- Na3BaSr2Sb3 (Amm2): r2SCAN+SOC valence-band spin splitting 0.00 meV, valence-band spin-splitting constant 0.16 eV Å, SOC-induced conduction-band spin splitting 0.00 meV
- Ag2 Ba1 Sn2 Sr2 (#166): DFT (r2SCAN) Sn 5p electron count per atom (filled states) 4.1, barycentre of the filled part of the Sn 5p band referenced to the Fermi energy -1.52 eV
- B2 Mn1 (#71): DFT (r2SCAN) bare Drude plasma energy 2.17 eV, minimum Drude plasma frequency over polarization directions 1.99 eV, solar energy absorption of an opaque layer 51 %, daylight transmission at 10 nm thickness 21 %, bandwidth of hyperbolic dispersion 0.00 eV, average imaginary part of the interband relative permittivity (800–2500 nm) 22
- Al1 Ga2 Ti2 (#83): DFT (r2SCAN) compression modulus 120 GPa